LAK ΔSCF on r2SCAN geometries run on Ga-Zn-O in the amorphous phase (Ga:Zn at. ratio 2:1), O atom (neighbours Ga at 1.80 Å (which has 4 O), Ga at 1.89 Å (3 O), Zn at 1.93 Å (4 O); 2.68 Å from the defect) at interstitial H (charge -1; as H on metal; nearest metals Ga at 1.6 Å, Ga at 3.3 Å, Ga at 3.4 Å, Ga at 3.5 Å and Ga at 3.5 Å) (remark: not checked against measurements; a learned potential made the glass; usually not the lowest form at this charge; without the cell's charged background, about 0.2 eV higher per unit of positive charge) finished: core-level O 1s binding-energy shift (relative to its element's mean in the defect-free film) = 0.07 eV
HISS run on In replacing Hf near the interface of an amorphous HfO2 layer on amorphous In2O3, 5.4 Å into the amorphous HfO2 from interface 1, at a site bonded to 7 O, Fermi level at the VBM of amorphous In2O3, against tetragonal In and hcp Hf (remark: one site in one model; includes a wider rearrangement of the stack; a hybrid's energy for a metal is a doubtful reference; not checked against measurements) finished: formation energy (charge +1) = 6.33 eV
r2SCAN meta-GGA run on Ti5Si3 [P63/mcm], Cr migration by the interstitial mechanism (remark: not checked against measurements; too small to resolve in some methods) finished: migration barrier (along [001]) = 0.44 eV, migration barrier (in all three dimensions) = 2.41 eV
LAK ΔSCF on r2SCAN geometries run on TiN(001)/m-HfO2(010)/TiN(001) stack, N atom (bonded to 6 Ti at 2.08 to 2.23 Å; 3.0 Å from the defect's centre; 2.1 Å into the electrode from the electrode's other outer plane) at O on N's site (4.2 Å into the electrode from the electrode's outer plane) in a stack (remark: atoms' shifts narrowly missed their lab check; one small model of the interface; the stack has a lower, rebuilt form) finished: core-level N 1s binding energy (from the Fermi level, calibrated to one measured line) = 397.09 eV, core-level N 1s binding-energy shift (relative to the mean line inside the electrode without the defect) = 0.12 eV